Simulation summary

[r²SCAN] LiSbSeS (Cc, No. 9): magnitude of the Sb quadrupole coupling constant = 310 MHz, position of the highest-frequency peak in the antimony NQR spectrum = 92.7 MHz, V_zz at the Se nucleus = -28.5 ×10²¹ V/m², asymmetry parameter of the electric field gradient at Se = 0.09, V_zz at the S nucleus = 13.9 ×10²¹ V/m², asymmetry parameter of the electric field gradient at S = 0.02
[r²SCAN] Al3PdY3Ge2 (P-62m, No. 189): magnitude of the Ge quadrupole coupling constant = 49.2 MHz, position of the highest-frequency peak in the germanium NQR spectrum = 8.20 MHz